{"compound": "V6RhAl", "space_group": "Pm-3", "method": "DFT-r2SCAN", "interband ε_2 at 0.5 eV": 106, "interband ε_2 at 0.75 eV": 62, "interband ε_2 at 1 eV": 67, "interband ε_2 at 1.25 eV": 70, "interband ε_2 at 1.5 eV": 47, "interband ε_2 at 2 eV": 33}
{"compound": "KH2PO4", "space_group": "No. 9", "method": "DFT-r2SCAN", "shortest H–O bond length [Å]": 1.02, "shortest P–O bond length [Å]": 1.51, "shortest K–O bond length [Å]": 2.71}
{"compound": "Na2SrNpTe4", "space_group": "P2/m", "method": "r²SCAN+rVV10", "VBM-referenced center of mass of the occupied Te 5p partial DOS [eV]": -1.54}
{"compound": "GdYCr2O8", "space_group": "No. 119", "method": "r²SCAN+U", "VB effective density of states at room temperature [per cm³]": 1.5e+20, "energy offset ΔE to the next same-spin valence band [eV]": 0.05, "absolute energy difference between the majority- and minority-spin VBMs [eV]": 2.19}
{"compound": "PtAu2F8", "space_group": "P21/c", "method": "DFT-r2SCAN", "spin splitting between the valence band edges [eV]": 0.24, "opposite-spin conduction band edge above the CBM [eV]": 1.00}
{"compound": "C22H20Mn2N4O12P2", "space_group": "No. 2", "method": "DFT-HSE06", "calculated minimum direct band gap [eV]": 3.03}
{"compound": "Y2Ni3CuGa4", "space_group": "No. 115", "method": "DFT-r2SCAN", "bare plasma frequency ω_pl [eV]": 5.02, "rms band velocity at the Fermi level [×10⁵ m/s]": 5.03, "ρ·λ [×10⁻¹⁶ Ω m²]": 10.2, "minimum plasma energy ħω_p [eV]": 3.97, "largest principal plasma frequency [eV]": 5.47, "ρ × λ (best axis) [×10⁻¹⁶ Ω m²]": 8.51}
{"compound": "Au3Ga", "space_group": "No. 44", "method": "DFT-r2SCAN", "average volume per atom [A^3/atom]": 17.4}
{"compound": "TlNiInCl6", "space_group": "P312", "method": "r²SCAN+U+rVV10", "density-of-states mass of conduction electrons [m_0]": 9.6, "effective conduction band density of states (300 K) [per cm³]": 7.4e+20, "energy of the next same-spin conduction band above the lowest conduction band [eV]": 0.00, "effective mass (holes) [m_0]": 1.1, "m_h* (DOS) [m_0]": 1.7, "VB effective density of states at room temperature [per cm³]": 5.7e+19}
{"compound": "Ag3Bi3MnSe8", "space_group": "No. 166", "method": "r²SCAN+rVV10", "bare plasma frequency ω_pl [eV]": 1.98, "rms band velocity at the Fermi level [×10⁵ m/s]": 3.30, "ρ·λ [×10⁻¹⁶ Ω m²]": 45.4, "minimum plasma energy ħω_p [eV]": 1.84, "largest principal plasma frequency [eV]": 2.04, "ρ × λ (best axis) [×10⁻¹⁶ Ω m²]": 43.1}
{"compound": "Hf3In5", "space_group": "Cmmm", "method": "DFT-r2SCAN", "bare plasma frequency ω_pl [eV]": 4.20, "rms band velocity at the Fermi level [×10⁵ m/s]": 5.70, "ρ·λ [×10⁻¹⁶ Ω m²]": 16.9, "minimum plasma energy ħω_p [eV]": 3.45, "largest principal plasma frequency [eV]": 4.61, "ρ × λ (best axis) [×10⁻¹⁶ Ω m²]": 14.0}
{"compound": "K2BiPuS4", "space_group": "No. 10", "method": "r²SCAN+rVV10", "magnitude of the spin contribution to the plutonium magnetic moment in the presence of SOC [Bohr magnetons]": 4.54}
{"compound": "Hf3Au4Si2", "space_group": "P-62m", "method": "DFT-r2SCAN", "real permittivity ε′ at 633 nm": 11, "optical dielectric constant (imaginary part, 633 nm)": 18}
{"compound": "Cu2ZnB2O6", "space_group": "No. 14", "method": "DFT-r2SCAN", "incompressibility [GPa]": 78}
{"compound": "BaWO4-II", "method": "r²SCAN + SOC", "valence-band spin-splitting energy [meV]": 0.00, "linear-in-k valence-band spin-splitting parameter [eV Å]": 0.00, "SOC-induced conduction-band spin splitting [meV]": 0.00, "conduction band spin splitting parameter α_c [eV Å]": 0.00}
{"compound": "NaCrP2S7", "space_group": "No. 5", "method": "DFT-r2SCAN", "energy offset ΔE to the next same-spin valence band [eV]": 0.06}